First-principles data

[RPBE] Th diffusion along the Ir(111)/Ti-terminated TiN(111) coincidence interface, matched at 16:13 surface cells, rotated by 13.9°, TiN strained by 0.8% and 0.8% (remark: the same calculation in r2SCAN missed its lab check; an idealized interface): Em of the Th–vacancy complex on Ir sites, ∥ [-101] = 2.48 eV, Em of the Th–vacancy complex on Ir sites, ∥ [1-21] = 2.48 eV